Calculated properties

HSE06 hybrid DFT predicts that Y2Sc2C3 (space group #12) has a computed bandgap of 0.00 eV.

r2SCAN meta-GGA predicts that Cs3Ca4F12 (space group #229) has a computed bandgap of 0.00 eV.

r2SCAN+rVV10 gives K2Sn3I8 (space group #12) a computed bandgap of 2.48 eV.

HSE06 hybrid DFT gives Na3Nd2SmTe6 (space group C2/m) (remark: 4f levels left out) a computed bandgap of 1.71 eV.

HSE06 hybrid DFT gives Ca3Rh(CN)3 (space group #176) a computed bandgap of 1.29 eV.

r2SCAN+rVV10 predicts that CsEuZnTe3 (space group #63) has a computed bandgap of 0.00 eV.

HSE06 hybrid DFT gives RbNaAl2Si2 (space group #99) a computed bandgap of 0.00 eV.

HSE06 hybrid DFT predicts that In4GeS4 (space group Pa-3) has a computed bandgap of 2.02 eV.

r2SCAN+rVV10 predicts that C8H18N10S2 (space group #2) has a computed bandgap of 2.21 eV.

r2SCAN meta-GGA gives Y4Pt2Zn (space group #166) a computed bandgap of 0.00 eV.

HSE06 hybrid DFT gives CsH (space group Pm-3m) a computed bandgap of 3.65 eV. When CsH (Fm-3m) is measured, the band gap is 4.4 eV (at zero pressure).

r2SCAN meta-GGA predicts that Sr2Zn3InSn4 (space group #115) has a computed bandgap of 0.00 eV.

HSE06 hybrid DFT predicts that ZrRhCuSi2 (space group #119) has a computed bandgap of 0.00 eV.

HSE06 hybrid DFT predicts that NiCoCrO4 (space group #91) has a computed bandgap of 1.67 eV.

HSE06 hybrid DFT predicts that SnTeSe4 (space group #10) has a computed bandgap of 0.22 eV.

HSE06 hybrid DFT predicts that PrMoO4Cl (space group P21/c) (remark: 4f levels left out) has a computed bandgap of 4.04 eV.

HSE06 hybrid DFT gives KF3 (space group #19) a computed bandgap of 4.36 eV.

HSE06 hybrid DFT predicts that Ag2PdF7 (space group #15) has a computed bandgap of 1.21 eV.

HSE06 hybrid DFT predicts that Cu2HgSiSe3S (space group Cm) has a computed bandgap of 1.08 eV.

HSE06 hybrid DFT gives Li2MnS3 (space group #12) a computed bandgap of 1.11 eV.

HSE06 hybrid DFT gives Rb2PtC2 (space group #164) a computed bandgap of 1.79 eV.

r2SCAN+rVV10 gives Ba8Rh2Pt (space group C2/m) a computed bandgap of 0.00 eV.

r2SCAN meta-GGA gives BaMg4Ag4 (space group #87) a computed bandgap of 0.00 eV.

r2SCAN meta-GGA predicts that InHfS2 (space group #166) has a computed bandgap of 0.00 eV.